First-principles data

interstitial C at the asymmetric 52.2° grain boundary (3 -4 0)/(2 -11 10) (Σ75) in bcc Mo, site ranked 3 of 140 from the most stable by a learned potential, 0.67 solute atoms per nm² by r²SCAN (remark: not checked against measurements) → segregation energy from its most stable site in bulk Mo (negative if bound) -2.19 eV